formula & symmetry & theory & volume [A^3/atom] \\
\hline
cubic LiMgAuIn & F-43m & PBEsol & 17.6 \\